According to r2SCAN, GaPS2Se2 [C2] has a minimum optical phonon frequency ω_min at the Γ point (imaginary modes negative) of 61.27 cm^-1, a mean κ_lat (T = 300 K) of 4.553 W m-1 K-1 and a Tr(κ_L)/3 at 300 K with zero isotopic mass variance of 4.665 W m-1 K-1.
According to PBEsol, LaGaSe2 [P2_1] (+2% biaxial strain in the (001) plane) has a minimum optical phonon frequency ω_min at the Γ point (imaginary modes negative) of 40.10 cm^-1.
According to PBEsol, ordered Cd0.5Hg0.5Se0.5Te0.5 [Pm] (+0.8% uniaxial strain along [001]) has a minimum optical phonon frequency ω_min at the Γ point (imaginary modes negative) of 21.39 cm^-1.
According to r2SCAN, Ca3Cu2Zn2P4 [P-3m1] (-4.5% uniaxial strain along [0001], other dimensions held) has a minimum optical phonon frequency ω_min at the Γ point (imaginary modes negative) of 64.61 cm^-1.